Simulation summary

gaseous SnMe2(NH2)2, name: diamidodimethyltin | binary-encounter-Bethe (BEB) theory on G0W0 levels//ωB97X-D3(BJ) (remark: not checked against measurements) | electron-impact ionization rate coefficient (Maxwellian electrons, kT = 2 eV): 4.9e-16 m³/s | electron-impact ionization rate coefficient (Maxwellian electrons, kT = 3 eV): 3.8e-15 m³/s | electron-impact ionization rate coefficient (Maxwellian electrons, kT = 5 eV): 2.4e-14 m³/s | electron-impact ionization rate coefficient (Maxwellian electrons, kT = 10 eV): 1.2e-13 m³/s
bixbyite In2O3 in Ia-3, Ga–vacancy complex (GaIn–VO), lowest-energy configuration for each charge state | HSE06 (remark: not checked against measurements) | relaxation volume (charge +2, Fermi level at the valence band top): -4.7 Å³ | relaxation volume (charge +2, Fermi level at the conduction band bottom): 7.1 Å³ | slope of the formation energy with tensile biaxial strain in the (001) plane (charge +2, Fermi level at the valence band top, minimum over orientations): 49 meV/% | slope of the formation energy with tensile biaxial strain in the (001) plane (charge +2, Fermi level at the valence band top, maximum over orientations): 53 meV/% | slope of the formation energy with tensile strain under uniaxial stress along [110] (charge +2, Fermi level at the valence band top, minimum over orientations): -7 meV/% | slope of the formation energy with tensile strain under uniaxial stress along [110] (charge +2, Fermi level at the valence band top, maximum over orientations): 44 meV/%
hydroxylated monoclinic HfO2(-111), with 2.3 terminal OH and 2.3 bridging OH per nm², reaction O-H* + Sb(OEt)3 → O-Sb(OEt)2* + EtOH (first ligand exchange), 1.31 nm² cell | HSE06-D3(BJ)//r²SCAN+rVV10 (remark: r2SCAN+rVV10 missed its lab check on barriers; other bonds change too; the path ends above the lowest product, and the step's own rise may be far lower; the saddle may be that of another motion) | overall barrier (largest rise from any state to a later one, desorption included): 1.27 eV
gaseous NiCl2(C2H4), name: dichloro(ethylene)nickel | G0W0@ωB97X-D3(BJ)//ωB97X-D3(BJ) (remark: not checked against measurements) | binding energy of occupied level 7 (counted from the highest, with levels of like energy grouped): 11.6 eV | binding energy of occupied level 8 (counted from the highest, with levels of like energy grouped): 11.7 eV | binding energy of occupied level 9 (counted from the highest, with levels of like energy grouped): 11.9 eV | binding energy of occupied level 10 (counted from the highest, with levels of like energy grouped): 11.9 eV | binding energy of occupied level 11 (counted from the highest, with levels of like energy grouped): 12.0 eV | binding energy of occupied level 12 (counted from the highest, with levels of like energy grouped): 12.1 eV
anatase TiO2, Co on the Ti site (CoTi), charge -2, spin 3/2, about C2 symmetry, nucleus: O with 2 Ti at 1.86 to 1.87 Å and 1 Co at 2.13 Å, 2.13 Å from the atom with the most spin, mean of 2 alike | HSE06 | principal ¹⁷O hyperfine value (smallest in size): -8.02 MHz | principal ¹⁷O hyperfine value (middle in size): -9.39 MHz | principal ¹⁷O hyperfine value (largest in size): -16.3 MHz | core-polarization part of the isotropic ¹⁷O hyperfine coupling: 1.79 MHz
the reaction Rh(CH2CHCH2)(CO)2* + O* → Rh(CO)2* + CH2CH(CH2)O* on Rh(100) | r²SCAN+rVV10//rev-vdW-DF2 (remark: the same calculation in rev-vdW-DF2 missed its lab check; the saddle is only one stage's, and another may be higher; a much lower path may exist; DFT didn't follow the whole path) | activation barrier from the separately adsorbed reactants: 1.46 eV
monoclinic Ga2O3, Sn–Zn complex (SnGa–ZnGa), lowest-energy configuration for each charge state | r2SCAN (remark: the pair may not be bound; not checked against measurements) | relaxation volume (charge +2, Fermi level at the valence band top): 10.0 Å³ | relaxation volume (charge +2, Fermi level at the conduction band bottom): 24.4 Å³
Mn_2 on θ-TaN(0001) terminated by 1 ML NH at the next N sites, best structure from the search, no reaction with the substrate | PBEsol (remark: the same calculation in r2SCAN+rVV10 missed its lab check; rests on an intact structure that is metastable against reacting with the surface; an idealized termination) | binding energy per atom against isolated adatoms (positive if bound): -0.04 eV | energy to detach one atom as an isolated adatom: -0.08 eV | binding energy per atom against free atoms (positive if bound): 2.95 eV
shorted MIM structure with TiC(001) plates and a (001)-oriented P4mm PbZr0.5Ti0.5O3 insulator, 16 cation planes thick, ending in (Zr,Ti)O2 below and PbO above, ordered alloy, rock-salt TiC strained to fit the film, abrupt single-domain model, polarized toward the top interface | LDA on r²SCAN+rVV10 geometries (remark: the same calculation in HSE06 missed its lab check; the electrode is strained by up to 7.7%; carriers spilled into the film in r2SCAN+rVV10, so barriers and fields reflect a pinned band edge, not the interface) | electron barrier (interface that the polarization points away from): 0.73 eV | electron barrier (interface that the polarization points toward): -0.21 eV | hole barrier (interface that the polarization points away from): 1.62 eV | hole barrier (interface that the polarization points toward): 2.57 eV
gas-phase dissociative electron attachment e⁻ + Sc(OH)(OiPr)2 → Sc(OH)(OiPr)⁻ + OiPr | PBE0-D3(BJ)//ωB97X-D3(BJ) (remark: not checked against measurements) | thermochemical threshold energy at 0 K: 4.21 eV
adsorbate-free Ta(110) surface, ordered monolayer of the phosphonic acid C12H24F3O3P (R-PO(OH)2 → RPO3H* + ½ H2, R = 12,12,12-trifluorododecyl), Γ = 3.72 molecules nm⁻², 2/cell | rev-vdW-DF2 (remark: this kind of calculation missed its lab check) | monolayer thickness (from the uncoated surface's top atom to the molecules', not counting H): 14.7 Å
2H-AlN, Zr–vacancy complex (ZrAl–VAl), spin-1/2 center with charge -1 and roughly C1 symmetry | DD-PBE0 on HSE06 geometries | net spin on all the Al atoms: 0.01 electrons | net spin on all the N atoms: 0.99 electrons | net spin on all the Zr atoms: 0.00 electrons